Computed values

* Cs2CdHfS4 (Fddd, No. 70): r2SCAN+rVV10 ΔE_f -1.46 eV atom⁻¹
* GdScWO6 (P321): BEEF-vdW ΔE_f -3.01 eV atom⁻¹